Computed values

initially bare GaN(10-10), after adsorbing 9.1 HBr per nm², 0.99 nm² cell
functional: r²SCAN+rVV10
remark: a rebuilt layer, which a real surface needn't reach
mean Bader charge before the modification (lifted surface Ga bonded to 4 Br of the added atoms): 1.55 e
mean Bader charge after the modification (lifted surface Ga bonded to 4 Br of the added atoms): 1.40 e

vapor-phase conversion of IrF₆ and GeH₄ into IrHF₅ and GeH₃F by exchange of ligands
functional: ωB97X-D3(BJ)
Ir-F distance (reacting bond in the first reactant): 1.83 Å
Ir-F Mayer bond order (reacting bond in the first reactant): 0.96
Hirshfeld charge on the Ir in the first reactant: 0.87 e
Ge-H distance (reacting bond in the second reactant): 1.53 Å
Ge-H Mayer bond order (reacting bond in the second reactant): 0.96
Hirshfeld charge on the Ge in the second reactant: 0.24 e

CH₂CHCHC* → CHCHCHC* + H* on θ-CuAl₂(101) (Al/Cu-terminated)
functional: RPBE//rev-vdW-DF2
remark: the surface itself rearranges
activation barrier from the adsorbed reactant: 1.12 eV

hydroxylated m-HfO₂(1̄11) with terminal and bridging OH coverages of 2.3 and 2.3 nm⁻², C atom (bonded to 2 H, C and Ru) of intact adsorbed RuCpEt(CO)2, coverage 0.76 per nm²
functional: r²SCAN on r²SCAN+rVV10 geometries
Bader charge of C (ground state): -0.12 e
Bader charge of C (with the core hole, counting its charge): -1.06 e
adsorbate's gain of Bader electrons with the core hole (which overstates the charge transfer): 0.11

germanium, In-In pair (InGe–InGe), at the measured lattice, charge 0, atom: In with 3 Ge at 2.54 to 2.55 Å and 1 In at 2.86 Å, part of the defect
functional: DFT-r2SCAN
Bader charge of In (ground state): 0.31 e

SiF₃N(CH₃)₂(ads) → SiF₂N(CH₃)₂(ads) + F(ads) on Si-terminated Mo₅Si₃(110)
functional: r²SCAN+rVV10//rev-vdW-DF2
remark: the same calculation in rev-vdW-DF2 missed its lab check
activation barrier from the adsorbed reactant: 0.77 eV
energy of the transition state relative to the gas-phase reactant: 0.25 eV

amorphous indium zinc oxide with an atomic In:Zn ratio of 5:1, In atom (bonded to 6 O; 2.94 Å from the defect) at interstitial H (charge -1; as H on metal; nearest metals In at 1.8 Å, Zn at 1.9 Å, In at 2.8 Å, Zn at 2.9 Å and In at 2.9 Å)
functional: DFT-r2SCAN
remark: not checked against measurements; a learned potential made the glass; usually not the lowest form at this charge; without the cell's charged background, about 0.2 eV higher per unit of positive charge; with the core hole its sign may differ
initial-state In 1s binding-energy shift (relative to its element's mean in the defect-free film): -0.13 eV
initial-state In 1s binding-energy shift (relative to the same atom without the defect): -0.21 eV

amorphous In-Ga-Zn oxide (In:Ga:Zn = 10:1:1), In atom (bonded to 6 O; 3.38 Å from the defect) at an O vacancy holding one H (charge -1; as H on metal; the missing O was bonded to 4 In; nearest metals In at 2.0 Å, In at 2.4 Å, Zn at 2.6 Å, In at 2.8 Å and In at 2.8 Å)
functional: DFT-r2SCAN
remark: such values missed their lab check, which had only other elements; a learned potential made the glass; it may ionize in a larger cell; metals trap two of the electrons, and in HSE06 such forms are almost never as stable as charge +1; includes a lasting rearrangement of the glass
quadrupole coupling C_Q of ¹¹⁵In: -253 MHz
field-gradient asymmetry η: 0.67